1. LaBa2NaF8 (#119): HSE calculated band-gap energy 8.79 eV
2. LiScC (F-43m): HSE calculated band-gap energy 1.71 eV
3. BaIn2ThTe4 (P2/m): HSE calculated band-gap energy 0.42 eV
4. AuCuPdNi (#119): HSE calculated band-gap energy 0.00 eV